DFT results

Formula & Case & Theory & Remark & Result \\
\hline
unpassivated, adsorbate-free Ge(001) surface, 2×1 & reaction GeH3CH3(g) → GeH2CH3* + H* (dissociative adsorption) at neighbouring atoms of two dimers in one row (bare Ge and bare Ge), lateral cell area of 2.56 nm² & rev-vdW-DF2//r2SCAN+rVV10 & not checked against measurements & adsorption energy of the reactant before it reacts (negative values mean binding) -0.45 eV; energy change on going from the separated reactants to the product -1.20 eV \\
In-Ga-O in the amorphous phase (In:Ga at. ratio 1:2) & O atom (bonded to 1 In and 2 Ga; 3.34 Å from the defect) at an O vacancy (charge 0; the missing O was bonded to 1 In and 3 Ga; nearest metals Ga at 1.6 Å, Ga at 1.7 Å, Ga at 2.3 Å, In at 2.7 Å and Ga at 3.2 Å) & LAK on r2SCAN geometries & such values missed their lab check; a learned potential made the glass & NQCC C_Q for ¹⁷O 5.34 MHz \\
Sn_4 on single-layer MoTe2 & minimum-energy configuration found, non-reacted with the surface & GGA-PBEsol & the same calculation in r2SCAN+rVV10 missed its lab check & energy gain per atom on clustering of isolated adatoms (positive if clustering is favourable) 1.44 eV; reaction energy for cluster(N) → cluster(N−1) + isolated adatom, all adsorbed 1.97 eV; fragmentation energy into adsorbed clusters of 2 and 2 atoms 2.16 eV \\
OH-covered monoclinic HfO2(-111) (2.3 terminal OH nm⁻², 2.3 bridging OH nm⁻²) & band of the bend of OH bonded to two Hf (the higher in wavenumber of 2 such; one mode per cell) at the reacting site before the step O-HfCl3* + H2O → O-HfCl2(OH)* + HCl (earlier: HfCl4 binds at O-H and loses Cl as HCl), A_cell = 1.3 nm² & r2SCAN+rVV10 & such values missed their lab check in r2SCAN+rVV10 & harmonic normal-mode frequency 780 cm-1 \\